## GeSiCSn (#24), +1% uniaxial strain along [010]
HSE06 results
electron effective mass: 0.34 electron masses

## InVTiC (#186)
r2SCAN results
volume: 14.1 Å³ per atom

## La4AsTe3 (Cmmm)
HSE06 results
calculated band gap: 0.00 eV

## PdRhAs (#189)
PET-OMAD-S (machine-learned potential) results
bulk modulus: 185 GPa

## Ni3PtFe2V2 (#107), on the lattice of Mn2Fe2PtNi3
PBEsol results
elastic constant C13: 205.6 GPa
elastic constant C33: 401.8 GPa
elastic constant C44: 165.4 GPa
largest spin moment on one atom: 2.447 μB
Poisson's ratio (Hill average): 0.304
longitudinal speed of sound in a polycrystal: 6.213 km/s

## A15 Cr3Si, +2% biaxial strain in the (001) plane
WC results
density of states within about 0.2 eV of the Fermi level: 0.706 states/eV per atom

## Co3NbB2 (#191)
PET-OMat-S (machine-learned potential) results
elastic constant C44: 186.8 GPa
Poisson's ratio (Hill average): 0.262
longitudinal speed of sound in a polycrystal: 7.498 km/s
transverse speed of sound in a polycrystal: 4.261 km/s
elastic Debye temperature: 656.0 K

## Al2InNi4Y (#166)
MACE-MPA-0 (machine-learned potential) results
remark: without LO-TO splitting
highest zone-center phonon: 321 cm⁻¹

## W2GePt3 (#8)
TPSS results
density of states within about 0.2 eV of the Fermi level: 0.586 states/eV per atom

## Ba2SbTaO6 (#148), at 6 GPa
rev-vdW-DF2 results
remark: doubtful
hole mass (harmonic mean over directions): 0.338 m_e

## Ru2DyBP (#63), -1.5% biaxial strain in the (001) plane
PBEsol results
magnetic moment: 0.97 μB per atom

## PbHg4Te5 (#166)
PET-OMat-S (machine-learned potential) results
lowest optical phonon at the zone centre (negative if imaginary): -59.29 cm⁻¹

## In4Rh6NbTi (#47)
r2SCAN results
density: 10.37 g/cm³
mean distance to the nearest neighbour: 2.714 Å

## PdCoTi6 (#139)
PBEsol results
bulk modulus: 144 GPa

## Ag4V (#12)
PBEsol+DMFT results
largest lasting moment of a d shell in the paramagnet: 3.309 μB
largest instantaneous moment of a d shell: 3.498 μB

## Ga5Ni2Pt2Ru (#99), at 2 GPa
PBEsol results
calculated band gap: 0.00 eV

## PbHgTe2 (C2/m)
r2SCAN results
calculated band gap: 0.00 eV

## PtRuMoNb (#216)
LDA results
density of states within about 0.2 eV of the Fermi level: 1.112 states/eV per atom
mean Fermi velocity: 3.214 10⁵ m/s

## MgIrSrBa (#160), -2.4% biaxial strain in the (0001) plane
r2SCAN results
volume: 36.3 Å³ per atom

## InRuF6 (#166)
HISS results
remark: not the ground state
largest spin moment on one atom: 1.959 μB

## Al5TaTi4 (#123)
r2SCAN results
volume: 16.2 Å³ per atom

## Ba2Ge2AsP3 (#5), +1.6% uniaxial strain along [001]
HSE06 results
lattice constant a: 10.81 Å
lattice constant b: 7.182 Å
lattice constant c: 7.390 Å
density: 4.585 g/cm³
mean distance to the nearest neighbour: 2.566 Å
shortest distance from P to its first shell of neighbours: 2.331 Å

## CuAgBiF8 (Cm), -2.25% uniaxial strain along [100]
PBEsol results
density of states within about 0.4 eV of the Fermi level: 0.365 states/eV per atom
spin polarisation near the Fermi level: -11.08 %
largest spin moment on one atom: 0.653 μB
energy relative to the unstrained cell: 1.064 meV/atom
uniaxial stress, positive in tension: -0.614 GPa

## NbTiSi4 (#22), -3.6% uniaxial strain along [010]
SCAN results
density of states within about 0.2 eV of the Fermi level: 0.244 states/eV per atom

## ZnSrAsH (#166)
r²SCAN-L results
remark: doubtful: it includes the strain energy of another functional's geometry
formation energy: -0.80 eV per atom

## YAuO2 (P63/mmc)
LDA results
calculated band gap: 2.58 eV

## CrNb2Ta3C6 (#156), -3% uniaxial strain along [1-100]
optB86b-vdW results
density of states within about 0.4 eV of the Fermi level: 0.405 states/eV per atom
spin polarisation near the Fermi level: 15.72 %
largest spin moment on one atom: 1.649 μB

## CuHg6 (#166)
vdW-DF3-opt1 results
calculated band gap: 0.00 eV

## Ag2Pd5Te (#107), +2.4% uniaxial strain along [001], other dimensions held
mBEEF results
density of states within about 0.2 eV of the Fermi level: 0.452 states/eV per atom

## AcLi2NaP2 (#164), +0.8% uniaxial strain along [0001]
PBEsol results
median energy of the optical transitions: 3.471 eV
energy relative to the unstrained cell: 0.284 meV/atom
uniaxial stress, positive in tension: 0.656 GPa

## 4H-SnS2, +1% uniaxial strain along [11-20]
HSE06+D3 results
onset of strong absorption (10 per μm): 3.671 eV
reflectance at 589 nm: 20.45 %
refractive index at 589 nm: 2.651
extinction coefficient at 589 nm: 0.000
refractive index at 193 nm: 2.846
extinction coefficient at 193 nm: 1.933
experiment: unstrained SnS2 (P-3m1): refractive index = 2.85 (at 589 nm, middle principal value)

## Nb3TiB2Sn2 (P3m1)
HSE06 results
density of states within about 0.2 eV of the Fermi level: 0.381 states/eV per atom